Simulation summary

compound; space group; system; theory; remark; result; experimental value
In2SiGeO7; P21; -; GGA-PBEsol; doubtful: the cell and its end members may not have kept one structure; energy of mixing from In2Si2O7 and In2Ge2O7 in the P21/c structure 5.432 meV/atom; -
TiRh2Ga; P4/mmm; -; SOGGA; -; "density of states within about 0.2 eV of the Fermi level 0.697 states/eV per atom; mean Fermi velocity 3.902 10⁵ m/s"; -
In4N2PAs; #25; -; HSE; doubtful: it includes the strain energy of another functional's geometry; formation energy 0.07 eV/atom; -
KLaSn2O6; Imm2; -; RS-DDH; -; calculated band gap 3.80 eV; -
MgZn2Se3; P3m1; -; rSCAN; -; hole mass (harmonic mean over directions) 0.350 m_e; -
HgBe3S3Te; R3m; -; GGA-PBEsol; -; density of states within about 0.2 eV of the Fermi level 0.197 states/eV per atom; -
CaZnF5; C2/c; on the lattice of SrZnF5; GGA-PBEsol; -; lowest optical phonon at the zone centre (negative if imaginary) 76.39 cm⁻¹; -
V4InZnC2; #187; -; GGA-PBEsol; without LO-TO splitting; highest zone-center phonon 723 cm-1; -
ordered Rb2S0.5Se0.5; #123; +0.5% equibiaxial strain in (001); PET-MAD-S 1.6+D3(BJ) (machine-learned potential); -; lowest optical phonon at the zone centre (negative if imaginary) 53.15 cm⁻¹; -
AgCd2AlS4; I-42m; -; GGA-PBEsol; doubtful; static dielectric constant 9.2; -
LuGe2NbO8; #82; -; GGA-PBEsol; -; "shear modulus (Hill average) 79.29 GPa; Young's modulus (Hill average) 211.4 GPa; elastic constant C11 390.9 GPa; elastic constant C12 170.1 GPa; elastic constant C13 131.3 GPa"; -
rutile-type zirconia; -; +1% equibiaxial strain in (001); HSE12s; -; calculated band gap 5.45 eV; unstrained ZrO2 (phase not stated): band gap 5.8 eV (indirect)
ordered Mg0.25Hg0.5Zn0.25S; #160; -; optB88-vdW; -; hole mass (harmonic mean over directions) 0.203 m_e; -
L12 TiIr3; -; +1% equibiaxial strain in (111); r²SCAN; -; "lattice constant a 3.871 Å; density 17.89 g/cm³; mean distance to the nearest neighbour 2.724 Å; shortest distance from Ir to its first shell of neighbours 2.724 Å; longest distance from Ir to its first shell of neighbours 2.750 Å; strain normal to the (111) plane -0.465 %"; unstrained TiIr3 (L1_2, Pm-3m): a = 3.847 Å
LaCN2F; #63; -; DFT-LDA; doubtful: it includes the strain energy of another functional's geometry; formation energy -1.91 eV/atom; -
TaAu2Cu; P4/mmm; -; EAM (force field); "doubtful: it relaxed to a cell whose proportions differ from the given one's by over 8%; without LO-TO splitting"; highest zone-center phonon 168 cm-1; -